orthorhombic platinum monogermanide, +1% biaxial strain in the (001) plane | PBE | N(E) within ~0.2 eV of EF: 0.272 states/eV per atom | E(ε) − E(0): 2.243 meV per atom | average in-plane stress (σxx + σyy)/2 (tensile > 0): 2.014 GPa
monoclinic Nb1 Si6 Ta1 Ti1 (P2) | r2SCAN | N(E) within ~0.2 eV of EF: 0.234 states/eV per atom
tetragonal Co1 La2 Mn1 Si2 (P-4m2), -1% biaxial strain in the (001) plane | PBE | N(E) within ~0.2 eV of EF: 0.881 states/eV per atom | spin polarization near the Fermi level: -51.39 % | largest local magnetic moment (spin contribution): 1.354 μ_B | E(ε) − E(0): 1.222 meV per atom | average in-plane stress (σxx + σyy)/2 (tensile > 0): -1.167 GPa
orthorhombic Li8 S1 (Immm), on the lattice of Ag8S | TPSS | N(E) within ~0.2 eV of EF: 0.239 states/eV per atom
orthorhombic N3 V2 Zr1 (Immm), on the lattice of ZrTi2N3 | PBE | N(E) within ~0.2 eV of EF: 0.719 states/eV per atom
orthorhombic Mo5 Nb1 (Cmmm) | PBEsol | N(E) within ~0.2 eV of EF: 0.547 states/eV per atom
trigonal Mo1 Nb1 Ru1 (P3m1) | WC | N(E) within ~0.2 eV of EF: 1.214 states/eV per atom | mean magnitude of the group velocity on the Fermi surface: 3.839 10⁵ m/s
orthorhombic Ir1 O4 W1 (Cmmm), at 5 GPa | LAK | N(E) within ~0.2 eV of EF: 0.220 states/eV per atom
ReAg (Cmmm) | PBE | N(E) within ~0.2 eV of EF: 0.775 states/eV per atom | mean magnitude of the group velocity on the Fermi surface: 5.701 10⁵ m/s
monoclinic Al6 Nb1 Ti1 (C2/m), -2% biaxial strain in the (100) plane | LDA | N(E) within ~0.2 eV of EF: 0.295 states/eV per atom | E(ε) − E(0): 13.14 meV per atom | average in-plane stress (σxx + σyy)/2 (tensile > 0): -7.038 GPa
monoclinic Cu7 Zn1 (P2/m), -3% uniaxial strain along [100], other dimensions held | PBEsol | N(E) within ~0.2 eV of EF: 0.318 states/eV per atom | uniaxial stress σ (positive in tension): -8.536 GPa
monoclinic Co2 Fe4 Ni1 Pt1 (C2/m), +1% biaxial strain in the (001) plane | PBE | N(E) within ~0.2 eV of EF: 0.915 states/eV per atom | spin polarization near the Fermi level: -64.63 % | largest local magnetic moment (spin contribution): 2.673 μ_B | E(ε) − E(0): 2.872 meV per atom | average in-plane stress (σxx + σyy)/2 (tensile > 0): 3.753 GPa
trigonal As2 Cd4 S1 (P3m1), -1% biaxial strain in the (0001) plane | PBE | N(E) within ~0.2 eV of EF: 0.086 states/eV per atom | E(ε) − E(0): 1.676 meV per atom | average in-plane stress (σxx + σyy)/2 (tensile > 0): -0.913 GPa
rhombohedral H6 Sn1 Zn1 (R-3m), at 20 GPa | PBEsol | N(E) within ~0.2 eV of EF: 0.149 states/eV per atom
rhombohedral Cu1 Ga1 In1 O4 (R3m) | PBE | N(E) within ~0.2 eV of EF: 0.304 states/eV per atom | spin polarization near the Fermi level: -88.51 % | largest local magnetic moment (spin contribution): 0.617 μ_B
PdSi (P213), on the lattice of CoSi | PBE | N(E) within ~0.2 eV of EF: 0.305 states/eV per atom
hexagonal Bi1 Zn2 (P6/mmm) | r2SCAN (remark: doubtful) | N(E) within ~0.2 eV of EF: 0.383 states/eV per atom
SrMn2SbBi (P3m1) | r2SCAN (remark: doubtful) | N(E) within ~0.2 eV of EF: 0.110 states/eV per atom
delta-tantalum mononitride (Fm-3m) | PBE (remark: doubtful) | N(E) within ~0.2 eV of EF: 0.382 states/eV per atom
rhombohedral C1 Hf1 Si1 V1 (R3m) | LAK | N(E) within ~0.2 eV of EF: 0.485 states/eV per atom | mean magnitude of the group velocity on the Fermi surface: 3.872 10⁵ m/s | spin polarization near the Fermi level: 13.36 % | largest local magnetic moment (spin contribution): 0.810 μ_B
trigonal Hf1 N3 Nb2 (P-3m1) | PBE | N(E) within ~0.2 eV of EF: 0.420 states/eV per atom
tetragonal Ti3 W4 (I4mm) | r2SCAN | N(E) within ~0.2 eV of EF: 0.807 states/eV per atom | spin polarization near the Fermi level: 6.87 % | largest local magnetic moment (spin contribution): 0.723 μ_B
cubic Co2 Zr1 (Fd-3m), +1.5% biaxial strain in the (001) plane, other dimensions held | PBEsol | N(E) within ~0.2 eV of EF: 1.304 states/eV per atom | E(ε) − E(0): 8.034 meV per atom | average in-plane stress (σxx + σyy)/2 (tensile > 0): 6.533 GPa
MnPt2Al (Fm-3m) | PBEsol | N(E) within ~0.2 eV of EF: 0.499 states/eV per atom | mean magnitude of the group velocity on the Fermi surface: 6.302 10⁵ m/s | spin polarization near the Fermi level: -18.11 % | largest local magnetic moment (spin contribution): 3.594 μ_B
trigonal Pt1 S1 Se3 Sn1 (P3m1) | rev-vdW-DF2 | N(E) within ~0.2 eV of EF: 0.149 states/eV per atom
hexagonal Ga2 La1 Rh3 (P6/mmm), +2% biaxial strain in the (0001) plane, other dimensions held | PBEsol (remark: doubtful: the k-mesh, or the interpolation on it, may be too coarse) | N(E) within ~0.2 eV of EF: 0.586 states/eV per atom
tetragonal Co3 Ni3 Pt1 W1 (P-4m2) | TPSS | N(E) within ~0.2 eV of EF: 0.929 states/eV per atom | spin polarization near the Fermi level: -42.87 % | largest local magnetic moment (spin contribution): 1.008 μ_B
monoclinic Au2 Ni3 Sn2 (Cm) | LDA | N(E) within ~0.2 eV of EF: 0.596 states/eV per atom
rhombohedral Au1 Cu1 Ni4 Sn2 (R-3m) | LDA | N(E) within ~0.2 eV of EF: 0.543 states/eV per atom
hexagonal ordered Hf0.5Zr0.5 (P-6m2), +3% biaxial strain in the (0001) plane | PBEsol | N(E) within ~0.2 eV of EF: 0.879 states/eV per atom | E(ε) − E(0): 21.21 meV per atom | average in-plane stress (σxx + σyy)/2 (tensile > 0): 4.977 GPa
trigonal C1 N2 Nb1 Ti2 (P-3m1), -4.5% biaxial strain in the (0001) plane | optB88-vdW (remark: doubtful: the k-mesh, or the interpolation on it, may be too coarse) | N(E) within ~0.2 eV of EF: 0.378 states/eV per atom
hexagonal Se4 Sn1 W1 (P-6m2) | rev-vdW-DF2 | N(E) within ~0.2 eV of EF: 0.323 states/eV per atom